DFT results

FePdNi6 in P4/mmm by PBEsol => incompressibility 222 GPa